AgNbMoO₆ (silver niobium molybdenum oxide) (Ima2, #46) by an independent-particle absorption spectrum (r²SCAN, shifted to HSE06's gap) => birefringence at 589 nm 0.247, refractive index at 589 nm 2.24, calculated height of the onset of absorption above the band gap 0.13 eV
Mg4SbBr5 (C2/m) by an independent-particle absorption spectrum (r²SCAN+rVV10, shifted to HSE06's gap) => birefringence at 589 nm 0.230, refractive index at 589 nm 2.31, calculated height of the onset of absorption above the band gap 0.39 eV
B2 O21 Sb12 (P1, #1) by an independent-particle absorption spectrum (r²SCAN, shifted to HSE06's gap) => birefringence at 589 nm 0.157, refractive index at 589 nm 2.12, calculated height of the onset of absorption above the band gap 0.26 eV
SrAl₂Te₄ (strontium aluminum telluride) (I422, #97) by an independent-particle absorption spectrum (r²SCAN+rVV10, shifted to HSE06's gap) => birefringence at 589 nm 0.258, refractive index at 589 nm 2.82, calculated height of the onset of absorption above the band gap 0.95 eV
Br3 O1 Y1 (P2₁, #4) by an independent-particle absorption spectrum (r²SCAN+rVV10, shifted to HSE06's gap) => birefringence at 589 nm 0.889, refractive index at 589 nm 2.31, calculated height of the onset of absorption above the band gap 0.29 eV
ThTiCl₈ (thorium titanium chloride) (C2, #5) by an independent-particle absorption spectrum (r²SCAN+rVV10, shifted to HSE06's gap) => birefringence at 589 nm 0.107, refractive index at 589 nm 1.98, calculated height of the onset of absorption above the band gap 0.11 eV
Li1 S2 Sb1 (P2₁/m, #11) by an independent-particle absorption spectrum (r²SCAN+rVV10, shifted to HSE06's gap) => birefringence at 589 nm 0.734, refractive index at 589 nm 2.99, calculated height of the onset of absorption above the band gap 0.04 eV